PET-MAD-S 1.6 (machine-learned potential) gives tetragonal YOCl (+2.25% shear, axes [001] and [100]) a strain energy of 0.885 meV atom⁻¹ and a shear stress τ of 0.739 GPa.

BLYP gives Zr3Te2S in R32 (+1.6% biaxial strain in the (0001) plane, other dimensions held) a strain energy of 6.597 meV atom⁻¹ and a mean biaxial stress (tension positive) of 2.701 GPa.